Sr4Ti3Nb2O15 in R-3m by r2SCAN => C11 336 GPa, C12 116 GPa, C13 124 GPa, C33 344 GPa, C44 129 GPa, C14 -12.7 GPa
monoclinic Co3Ir2Pt2 in C2/m, #12 by r2SCAN => C46 -22.3 GPa
HfNiSi in Pnma by r2SCAN => C11 320 GPa, C12 116 GPa, C13 104 GPa, C22 298 GPa, C23 138 GPa, C33 325 GPa
monoclinic PbP7 in P2_1/c, #14 by r2SCAN => C46 3.5 GPa
monoclinic Ti10C9 in C2/c, #15 by r2SCAN => C11 470 GPa, C12 115 GPa, C13 117 GPa, C22 476 GPa, C23 111 GPa, C33 477 GPa
IrCu5Al6 in Immm by r2SCAN => C11 259 GPa, C12 143 GPa, C13 51.3 GPa, C22 187 GPa, C23 133 GPa, C33 281 GPa
monoclinic Rh4InSb3 in Pm, #6 by r2SCAN => C44 60.4 GPa, C55 90.7 GPa, C66 94.7 GPa, C15 -2.9 GPa, C25 0.8 GPa, C35 3.1 GPa
triclinic SrMo6Se4S4 in P1, #1 by r2SCAN => C24 -12.3 GPa, C25 -6.4 GPa, C26 7.5 GPa, C34 -6.4 GPa, C35 -13.3 GPa, C36 7.7 GPa
triclinic C13H12O2 in P-1, #2 by r²SCAN+rVV10 => C45 0.7 GPa, C46 -1.7 GPa, C56 -0.4 GPa
monoclinic NaNO in P2_1/c, #14 by r2SCAN => C44 19.0 GPa, C55 14.8 GPa, C66 33.6 GPa, C15 -3.7 GPa, C25 5.3 GPa, C35 -3.2 GPa
C2H6NaO3PSe in P21/c by r²SCAN+rVV10 => C46 -0.7 GPa
rhombohedral ordered NiGa0.75Al0.25 in R3, #146 by r2SCAN => C11 266 GPa, C12 116 GPa, C13 123 GPa, C33 251 GPa, C44 82.7 GPa, C14 7.9 GPa